Computed values

LDA run on Au₂AsPO₈ (C2, #5) (remark: doubtful: it includes the strain energy of another functional's geometry) finished: ΔE_mix vs. C2/c AuPO₄ and C2/c AuAsO₄ = 3.873 meV atom⁻¹
r2SCAN run on NiPtCo₂Fe₂ (P4/mmm, #123) finished: near-Fermi-level density of states (DOS, window half-width ≈ 0.2 eV) = 0.668 states/eV per atom, spin polarization near the Fermi level = -62.86 %, highest spin magnetic moment among all atomic sites = 3.077 μB
v2-sregTM run on BeCs₄As₂ (R3̄m, #166) finished: directional harmonic mean hole mass ⟨1/mh*⟩⁻¹ = 1.303 m0
PBEsol run on AlGaP₂ (P3m1, #156), +3% uniaxial strain parallel to [112̄0] finished: strain energy = 7.038 meV atom⁻¹, σ_uniaxial (tensile > 0) = 3.675 GPa
r2SCAN run on Sn₃Pb₃SeS₅ (Cm, #8), -1.5% (100) biaxial strain (remark: without LO-TO splitting) finished: highest Γ-point phonon frequency = 238 cm-1
MACE-MPA-0 (machine-learned potential) run on Sc₄S (R3̄m, #166) finished: bulk modulus K = 58 GPa
vdW-DF-C09 run on hexagonal molybdenum monophosphide, shear strain of +2.25% between the [112̄0] and [11̄00] directions finished: near-Fermi-level density of states (DOS, window half-width ≈ 0.2 eV) = 0.391 states/eV per atom, average Fermi velocity = 6.205 10⁵ m/s, direction-averaged ωp = 5.471 eV, ⟨ρλ⟩ (orientational average) = 11.24 10⁻¹⁶ Ω m², strain energy = 2.466 meV atom⁻¹, shearing stress = 2.444 GPa
GFN1-xTB (tight binding) run on alpha-dibismuth triselenide, +1.2% uniaxial strain parallel to [112̄0] finished: min. optical phonon freq. at Γ (imag. as negative) = 44.28 cm-1
r2SCAN+SOC run on OsRbF₆ (R3̄, #148) finished: net magnetization = 0.4 μ_B/atom
HSE06 run on ZnBe₃Se₄ (P4̄3m, #215) finished: min. optical phonon freq. at Γ (imag. as negative) = 106.7 cm-1
r2SCAN run on SnRhBaGe₂ (I4mm, #107) finished: ab-plane electron-phonon resistivity at 300 K = 25.83 micro-ohm cm, phonon-induced electrical resistivity in the c direction at 300 K = 22.49 micro-ohm cm, electron-phonon coupling strength λ = 0.365, electron mean free path λ (300 K) = 9.326 nm
r2SCAN run on Ru₂NbTa (Imma, #74) finished: theoretical density = 12.54 g/cm^3, nearest-neighbor distance averaged over all atoms = 2.703 angstrom, unit-cell parameter a = 6.067 angstrom, b-axis length = 6.774 angstrom, unit cell dimension c = 6.132 angstrom, average nearest-neighbor distance around Ta (CN = 14) = 2.926 angstrom